Q: What does transition-state theory on r2SCAN+rVV10 (no better than guessing on published processes) give for the initial uptake of MoCl5 after the inhibitor aniline (100 Pa; a layer with a one-molecule gap in each cell wherever it stays) on bare Mo(110) versus β-Si3N4(0001) with 6.0 OH and 6.0 NH per nm² (precursor at 10 Pa) (remark: this method missed its lab check on sticking probabilities; first steps on ideal surfaces, not a film's selectivity; the slab has a lower form; this approach missed its lab check on selectivity; uptake on Mo(110) may be too high; uptake on hydroxylated Si3N4 may be too high)?
A: The log10 of the uptake rate on Mo(110) over that on hydroxylated Si3N4 at 400 °C is 4.8 and the log10 of the uptake rate on Mo(110) over that on hydroxylated Si3N4 at 550 °C is 4.7.